DFT results

* monoclinic tantala (C2/m, monoclinic): r2SCAN meta-GGA lowest optical phonon at the zone centre (negative if imaginary) 93.95 cm⁻¹, long-wavelength refractive index (mean over directions) 1.881; vs expt.: Ta2O5 (phase not stated): refractive index = 2.27 (at 488 nm)
* Ge2Sn5C (Pmm2): HSE06 hybrid DFT lowest optical phonon at the zone centre (negative if imaginary) -52.39 cm⁻¹
* Zr3RhAl3Ge2 (P-62m): DFT (PBEsol) lowest optical phonon at the zone centre (negative if imaginary) 87.59 cm⁻¹, resistivity from phonons at 300 K (in the basal plane) 135.8 μΩ cm, resistivity from phonons at 300 K (along c) 277.6 μΩ cm, electron-phonon coupling constant λ 1.258, electrons' mean free path at 300 K 1.941 nm
* monoclinic SrPb5Te6 (C2/m, monoclinic), under 1.5 GPa: r2SCAN meta-GGA lowest optical phonon at the zone centre (negative if imaginary) 36.46 cm⁻¹, mean electronic relative permittivity 17.22, long-wavelength refractive index (mean over directions) 4.149
* cubic Sr2LaFeO6 (Fm-3m, cubic): DFT (PBEsol) (remark: not the ground state) lowest optical phonon at the zone centre (negative if imaginary) -162.7 cm⁻¹
* cadmoselite (cadmium selenide), under 6 GPa: DFT (PBEsol) lowest optical phonon at the zone centre (negative if imaginary) 18.63 cm⁻¹
* Cu3Au-type Pd3Sn, +3.6% biaxial strain parallel to (001), zero out-of-plane strain: r2SCAN meta-GGA lowest optical phonon at the zone centre (negative if imaginary) 71.99 cm⁻¹
* tetragonal HgBe4S5 (I-4m2, tetragonal), under uniaxial strain of -2% in the [110] direction: DFT (PBEsol) lowest optical phonon at the zone centre (negative if imaginary) 30.94 cm⁻¹, mean electronic relative permittivity 6.276, long-wavelength refractive index (mean over directions) 2.505